First-principles data

r²SCAN ΔSCF on r²SCAN+rVV10 geometries run on β-Si3N4(0001) with 6.0 NH2 and 6.0 NH per nm², surface N atom (bonded to 2 H, and to O of the adsorbate; 1.1 Å above the adsorbate-free surface's top heavy atom) beside reacted O3 (split into O2 (on Si) and H2NO (with NH2 from the slab, with no bond to the surface)), coverage 0.67 per nm² (remark: its lab check passed, but had no case like this; other products may be lower; less sure, as electrons probably drifted into a level that the hole pulls down) finished: N 1s BE (vs. E_vac of the adsorbate-free surface, one-point calibration to experiment) = 405.20 eV, N 1s chemical shift referenced to the substrate's own N 1s line = 4.78 eV, final-state contribution to the N 1s core-level shift relative to the substrate peak = 0.62 eV
PBEsol ΔSCF on r²SCAN+rVV10 geometries run on amorphous SiO2 with 4.1 OH per nm², N atom (in C6H20AlN3; bonded to H, 2 C and Al; donating an H bond to O) of reacted Al(NMe2)3 (turned into C6H20AlN3 (with H2 from the slab, on O)), coverage 0.69 per nm² (remark: its lab check passed, but had no case like this; one small patch, and a learned potential made the glass; the surface is metastable, as it has a lower form; other products may be lower) finished: N 1s BE (vs. E_vac of the adsorbate-free surface, one-point calibration to experiment) = 406.10 eV
PBEsol ΔSCF on r²SCAN+rVV10 geometries run on (2×2)-O_hcp/Ru(0001) at θ_O = 0.25, N atom (in C6H18N3Ti; bonded to 2 C and Ti, and to Ru of the surface) of the adsorbed product of the step Ti(NMe2)4 → Ti(NMe2)3* + NMe2*, coverage 0.99 per nm² (remark: its lab check passed, but had no case like this; the product may have lower forms) finished: N 1s XPS peak position on a Fermi-referenced binding-energy scale calibrated with one measured line = 398.33 eV
PBEsol ΔSCF on r²SCAN+rVV10 geometries run on clean m-HfO2(-111), N atom (bonded to 2 C and Hf, and to Hf of the surface; one of 2 alike) of intact adsorbed Hf(NEtMe)4, coverage 0.76 per nm² (remark: its lab check passed, but had no case like this) finished: N 1s BE (vs. E_vac of the adsorbate-free surface, one-point calibration to experiment) = 402.89 eV